First-principles data

According to DFT-r2SCAN, KHgPb in No. 194 has a net spin moment of 0.00 μ_B/atom. At the r2SCAN+rVV10 level, CaRuSn in P4/nmm shows a net spin moment of 0.00 μ_B/atom. According to r2SCAN+rVV10, Rh₂IrPt₄Cu₂ in No. 107 has a net spin moment of 0.00 μ_B/atom. At the DFT-r2SCAN level, MgRh₂Si₂ in No. 139 shows a net spin moment of 0.00 μ_B/atom. According to DFT-r2SCAN, K₃VO₄ in No. 198 has a net spin moment of 0.00 μ_B/atom. According to DFT-r2SCAN, monoclinic GaAlO₃ in No. 12 has a net spin moment of 0.00 μ_B/atom. At the DFT-HSE06 level, GaAsO₄ in No. 82 shows a net spin moment of 0.00 μ_B/atom. At the DFT-r2SCAN level, VMoS3 in P21/m shows a net spin moment of 0.00 μ_B/atom.